First-principles data

Formula; Case; Method; Remark; Size of the vacuum-level shift from one face to the other [eV]
free-standing (110) slab of tetragonal (P42/nmc) HfO₂ with 6 cation layers; planes indexed using lattice constants 3.6, 3.6, 5.2 Å, surface oxygen replaced by NH, 2 on each face of the 26 Å² cell; HSE06 on r2SCAN+rVV10 geometries; "not checked against measurements; it may have no barrier to the lower form; sensitive to the arrangement of H; only metastable"; 0.00